First-principles data

At the GFN1-xTB (tight binding) level, tetragonal Ga$_{3}$AlP$_{4}$ (gallium aluminum phosphide) (space group #121) shows an average volume per atom of 22.2 A^3/atom.
According to PBE, A15 wolfram(001) surface (5.7 Å thin film) has a computed bandgap energy of 0.00 eV. Experimentally, bulk W (β, Pm-3n) has a band gap of 0 eV (a metal, no gap).
According to PBE, rhombohedral Au-Ag compound AuAg$_{6}$(11$\bar{2}$0) surface (space group #148) (11.4 Å thin film) (remark: doubtful: it includes the strain energy of another functional's geometry) has a surface energy per unit area of 0.85 J/m2.
According to r²SCAN+D3(BJ), W₂HfMoSe₈ (space group P1) has a heat of formation of -0.75 eV atom⁻¹.
At the SCAN level, MnFePtNi9 (space group Amm2) (remark: doubtful: it includes the strain energy of another functional's geometry) shows a ΔH$_{mix}$ relative to Mn$_{2}$PtNi$_{9}$ (Cmmm) and Fe$_{2}$PtNi$_{9}$ (Cmmm) of -1.042 meV per atom.
At the PET-OMat-S (machine-learned potential) level, TaNbN2 (space group P-6m2) shows a compression modulus of 332 GPa.
According to r2SCAN, a (111)-oriented film of copper (≈8 Å thick, Cu → Pd substitution at the outermost Cu sites) has a DOS within ~0.2 eV of E$_{F}$ of 0.416 states/eV per atom.
At the RPBE level, cubic Ta-Nb compound TaNb (space group #221) shows a DOS within ~0.2 eV of E$_{F}$ of 1.442 states/eV per atom and a ⟨v$_{F}$⟩ of 5.466 10⁵ m/s.